Calculated properties

DFT-r2SCAN predicts that the intermetallic CrFe₄ (100) surface [Fmmm, No. 69] has an electron work function of 4.0 eV.
DFT-r2SCAN predicts that V_Mg× in spinel Mg₂GeO₄ (Mg-rich chemical potentials) has an energy of formation of 9.5 eV.